Simulation summary

[DFT-PBEsol] dimolybdenum nitride in I4₁/amd, random substitution of nitrogen by chlorine, 3.1 defects per 100 lattice sites, i.e. 9% of the N sublattice (remark: the perfect host distorts too; even the perfect host changes shape in PBEsol, so it may not keep this structure; not fully relaxed): typical Cl–Cl NN distance = 4.73 Å, typical nearest-neighbor distance from Cl to N = 2.66 Å, typical nearest-neighbor distance from Cl to Mo = 2.26 Å, typical N–N NN distance = 2.79 Å, typical nearest-neighbor distance from N to Mo = 2.08 Å, typical Mo–Mo NN distance = 2.72 Å
[DFT-PBEsol] W2N in I41/amd, randomly placed Cl atoms on N sites, 12.0 per 100 lattice sites, or 36% of the N sites (remark: the lattice partly rebuilt itself on relaxing; a cell changed shape, which a film might not allow; not fully relaxed): typical Cl–Cl NN distance = 2.84 Å, typical nearest-neighbor distance from Cl to N = 2.82 Å, typical nearest-neighbor distance from Cl to W = 2.38 Å, typical N–N NN distance = 2.80 Å, typical nearest-neighbor distance from N to W = 2.03 Å, typical W–W NN distance = 2.60 Å
[DFT-PBEsol] titanium carbide in Fm-3m, random substitution of carbon by chlorine, 5.8 defects per 100 lattice sites, i.e. 12% of the C sublattice: typical Cl–Cl NN distance = 2.99 Å, typical nearest-neighbor distance from Cl to C = 3.05 Å, typical nearest-neighbor distance from Cl to Ti = 2.28 Å, typical C–C NN distance = 3.05 Å, typical nearest-neighbor distance from C to Ti = 2.03 Å, typical Ti–Ti NN distance = 2.91 Å
[DFT-PBEsol] zirconium nitride in Fm-3m, random substitution of nitrogen by chlorine, 12.0 defects per 100 lattice sites, i.e. 24% of the N sublattice: typical Cl–Cl NN distance = 3.06 Å, typical nearest-neighbor distance from Cl to N = 3.19 Å, typical nearest-neighbor distance from Cl to Zr = 2.50 Å, typical N–N NN distance = 3.21 Å, typical nearest-neighbor distance from N to Zr = 2.18 Å, typical Zr–Zr NN distance = 3.00 Å